DFT results

| formula | space group | case | method | result |
|---|---|---|---|---|
| CoSrF6 | R-3m, No. 166 | +2.25% uniaxial deformation along [1-100], cell otherwise fixed | PET-OMat-S (machine-learned potential) | energy relative to the unstrained cell 1.118 meV/atom; uniaxial stress, positive in tension 1.195 GPa |
| LiO | C2/m | -3.6% uniaxial strain along [010], other dimensions held | GAM | energy relative to the unstrained cell 5.551 meV/atom; uniaxial stress, positive in tension -4.339 GPa |
| SrSbBiO6 | P312 | +3% uniaxial strain along [11-20] | r2SCAN meta-GGA | energy relative to the unstrained cell 6.006 meV/atom; uniaxial stress, positive in tension 4.315 GPa |
| Sr2TeI2 | P-3m1, No. 164 | ε_biax = +2% in the (0001) plane, all other strains zero | vdW-DF-cx | energy relative to the unstrained cell 4.679 meV/atom; mean in-plane stress, positive in tension 0.857 GPa |
| wurtzite CdS | P63mc | +1.5% biaxial strain in the (11-20) plane | Stillinger-Weber (force field) | energy relative to the unstrained cell 4.583 meV/atom; mean in-plane stress, positive in tension 1.913 GPa |
| In3GaAsPSb2 | Cm | -1% biaxial strain in the (001) plane | r2SCAN meta-GGA | energy relative to the unstrained cell 1.747 meV/atom; mean in-plane stress, positive in tension -0.963 GPa |
| Pb5MgSSe5 | P2/m, No. 10 | ε_biax = +4.5% in the (001) plane, all other strains zero | DFT-LDA | energy relative to the unstrained cell 39.05 meV/atom; mean in-plane stress, positive in tension 4.875 GPa |
| lithium tetraiodoaluminate (LiAlI4) | I-4, No. 82 | biaxial ε∥ = -0.5%, (100) plane | WC | energy relative to the unstrained cell 0.080 meV/atom; mean in-plane stress, positive in tension -0.059 GPa |